Compound; Symmetry; Method; Total magnetic moment per atom [μ_B/atom]
ZrNb5C5; C2/m; DFT (r2SCAN); 0.00
Ta8Rh; I4/mmm; DFT (r2SCAN); 0.00
Al3La4O10; I4/mmm; DFT (r2SCAN); 0.00
Ge7Sc3; Cmmm; r2SCAN+rVV10; 0.00